Computed values

Compound; Case; Functional; Remark; Result
reaction Co(iPr-dad)* → Co(CH3CH(CH3)NCHCHNC(CH3)CH3)* + H* on Al/Co-terminated CoAl(110); iPr-dad: 1,4-diisopropyl-1,4-diazabutadiene; r2SCAN+rVV10//rev-vdW-DF2; "the same calculation in rev-vdW-DF2 missed its lab check; the energy of spin polarization is rev-vdW-DF2's; the slab's lower magnetic state isn't used"; activation barrier from the adsorbed reactant 0.09 eV
surface reaction CH3NHCHCH2_ads → CH3NHCCH2_ads + H_ads on single-crystal Ni(111); -; optB88-vdW//rev-vdW-DF2; the same calculation in rev-vdW-DF2 missed its lab check; "activation barrier from the adsorbed reactant 0.69 eV; energy of the transition state relative to the gas-phase reactant -0.83 eV"
Rh(PF3)2* → Rh(PF3)* + PF3* over the Si-terminated (011) facet of RhSi (MnP-type structure, b < a < c); -; r2SCAN+rVV10//rev-vdW-DF2; the same calculation in rev-vdW-DF2 missed its lab check; activation barrier from the adsorbed reactant 1.55 eV
the reaction SiBr2* → SiBr* + Br* on Si-terminated NbSi2(10-12); -; r2SCAN+rVV10//rev-vdW-DF2; the same calculation in rev-vdW-DF2 missed its lab check; "activation barrier from the adsorbed reactant 0.10 eV; energy of the transition state relative to the gas-phase reactant -2.28 eV"
Ti(cyclo[CCHCHCHCHCH])* dissociation on Al-terminated Al3Ti(110) (forming Ti* + cyclo[CCHCHCHCHCH]*); -; RPBE//rev-vdW-DF2; "the saddle has no imaginary mode on a rigid slab; the program warned about an electronic state"; activation barrier from the adsorbed reactant 1.62 eV
the reaction SiI3N(C(CH3)(NCH(CH3)2))(CH(CH3)2)* → iPr-amd* + SiI3* on Ni/Si-terminated NiSi(111); iPr-amd: N,N'-diisopropylacetamidinate; r2SCAN+rVV10//rev-vdW-DF2; "the same calculation in rev-vdW-DF2 missed its lab check; a lower, chelated state may have been missed; only an estimate, as no saddle converged"; activation barrier from the adsorbed reactant 0.08 eV
dissociation of adsorbed CH into C* and H* on Mo(110); -; r2SCAN+rVV10//rev-vdW-DF2; the same calculation in rev-vdW-DF2 missed its lab check; activation barrier from the adsorbed reactant 1.18 eV
elementary step *PH → *H + *P on Ru(0001); -; r2SCAN+rVV10//rev-vdW-DF2; the same calculation in rev-vdW-DF2 missed its lab check; activation barrier from the adsorbed reactant 0.19 eV
CHCCHCHC* → CCHCHC* + CH* on the Si-terminated C49-TiSi2(021) surface (a < c < b); -; rev-vdW-DF2; "this method missed its lab check; the barrier may be too low, as DFT didn't follow the whole path"; activation barrier from the adsorbed reactant 1.63 eV
the reaction PF3* → PF2* + F* on Ni-terminated δ-Ni2Si(100) (axes b < a < c); -; RPBE//rev-vdW-DF2; -; "activation barrier from the adsorbed reactant 1.35 eV; energy of the transition state relative to the gas-phase reactant 0.19 eV"
reaction Ta((CH3)3CN)(N(CH3)2)3(NH)* → Ta((CH3)3CN)(N(CH3)2)3* + NH* on N-terminated ε-TaN(10-11); -; r2SCAN+rVV10//rev-vdW-DF2; "the same calculation in rev-vdW-DF2 missed its lab check; the saddle has no imaginary mode on a rigid slab; the barrier may be too low, as DFT didn't follow the whole path"; activation barrier from the adsorbed reactant 0.22 eV
CF2C(O)CHC(CF3)O(ads) → CF3CCHC(CF2)O(ads) + O(ads) on Al-terminated θ-phase CuAl2(001); -; r2SCAN+rVV10//rev-vdW-DF2; "the same calculation in rev-vdW-DF2 missed its lab check; further bonds break past the saddle"; activation barrier from the adsorbed reactant 0.30 eV
elementary step CH3OH* + * → CH3* + OH* on tetragonal MoSi2(112) with Si termination; -; rev-vdW-DF2; this method missed its lab check; "activation barrier from the adsorbed reactant 0.87 eV; energy of the transition state relative to the gas-phase reactant 0.17 eV"
surface reaction SiCl(CH3)3_ads → SiCl(CH3)2_ads + CH3_ads over Ir(111); -; r2SCAN+rVV10//rev-vdW-DF2; "the same calculation in rev-vdW-DF2 missed its lab check; a lower path, on which other bonds change too, may exist"; "activation barrier from the adsorbed reactant 1.49 eV; energy of the transition state relative to the gas-phase reactant 0.66 eV"
the reaction BH* → B* + H* on Rh(111) precovered with 13.9 F per nm²; 1.01 nm² cell; optB88-vdW//rev-vdW-DF2; "the same calculation in rev-vdW-DF2 missed its lab check on clean surfaces' barriers; an adsorbed state may be short-lived; only an estimate, as no saddle converged"; activation barrier from the adsorbed reactant 2.07 eV
reaction Al(CH3)3* → Al(CH3)2* + CH3* on Al/Sc-terminated Al3Sc(111) precovered with 8.6 Cl per nm²; supercell area of 1.16 nm²; RPBE//rev-vdW-DF2; the reactant is unbound in this method, so this means little; activation barrier from the adsorbed reactant 1.69 eV
reaction Al(CH3)(Cp)* → Al(Cp)* + CH3* on Al-terminated Al3Ta(110); -; r2SCAN+rVV10//rev-vdW-DF2; the same calculation in rev-vdW-DF2 missed its lab check; activation barrier from the adsorbed reactant 0.54 eV
the reaction MoO(NH)Cl3* → MoOCl3* + NH* on Mo/N-terminated β-Mo2N(001); -; r2SCAN+rVV10//rev-vdW-DF2; the same calculation in rev-vdW-DF2 missed its lab check; activation barrier from the adsorbed reactant 1.19 eV
the reaction Hf(NH)* → Hf* + NH* on Hf/N-terminated HfN(100); -; optB88-vdW//rev-vdW-DF2; "the same calculation in rev-vdW-DF2 missed its lab check; the program warned about an electronic state"; activation barrier from the adsorbed reactant 2.28 eV
Si3H8_ads → SiH3SiHSiH3_ads + H_ads on silicon-terminated NiSi2(111); -; rev-vdW-DF2; this method missed its lab check; "activation barrier from the adsorbed reactant 0.50 eV; energy of the transition state relative to the gas-phase reactant -0.03 eV"
reaction Ru(acac)(CO)* → Ru(acac)* + CO* on Ru/Si-terminated CsCl-type RuSi(110); acac: acetylacetonate; r2SCAN+rVV10//rev-vdW-DF2; the same calculation in rev-vdW-DF2 missed its lab check; activation barrier from the adsorbed reactant 1.03 eV
WO* → W* + O* on W(110); -; RPBE//rev-vdW-DF2; -; activation barrier from the adsorbed reactant 0.95 eV
the reaction Al(CH3CH(CH2)CH3)2(CH3)* → Al(CH3CH(CH2)CH3)2* + CH3* on Al-terminated γ-TiAl(110); -; optB88-vdW//rev-vdW-DF2; the same calculation in rev-vdW-DF2 missed its lab check; "activation barrier from the adsorbed reactant 0.02 eV; energy of the transition state relative to the gas-phase reactant -1.21 eV"
H loss from cyclo[CH(CH2CH3)CH2CH2CH2CH2]* to the surface, giving cyclo[C(CH2CH3)CH2CH2CH2CH2]* + H*, on Co(0001); -; RPBE//rev-vdW-DF2; the reactant is unbound in this method, so this means little; activation barrier from the adsorbed reactant 1.65 eV
CH3CNCH2* → CH3CNCH* + H* on Al/Ir-terminated IrAl(110); -; optB88-vdW//rev-vdW-DF2; the same calculation in rev-vdW-DF2 missed its lab check; activation barrier from the adsorbed reactant 0.56 eV
CHNH2* → CHNH* + H* on Si/Ti-terminated Ti5Si3(0001); -; r2SCAN+rVV10//rev-vdW-DF2; "the same calculation in rev-vdW-DF2 missed its lab check; run without spin, with rev-vdW-DF2's change with spin added; the program warned about an electronic state"; activation barrier from the adsorbed reactant 1.20 eV
decomposition of adsorbed Ti(CH3)(NH3)Cl3 to adsorbed Ti(CH3)Cl3 and adsorbed NH3 on N/Ti-terminated TiN(100); -; rev-vdW-DF2; "this method missed its lab check; only an estimate, as no saddle converged"; activation barrier from the adsorbed reactant 0.74 eV
the reaction Cu(hfac)* → Cu* + hfac* on Cu(111); hfac: hexafluoroacetylacetonate; r2SCAN+rVV10//rev-vdW-DF2; the same calculation in rev-vdW-DF2 missed its lab check; activation barrier from the adsorbed reactant 0.67 eV
surface reaction CH3O(ads) → HCHO(ads) + H(ads) on ScSi(010) with mixed Sc/Si termination (c < a < b); -; r2SCAN+rVV10//rev-vdW-DF2; the same calculation in rev-vdW-DF2 missed its lab check; activation barrier from the adsorbed reactant 1.33 eV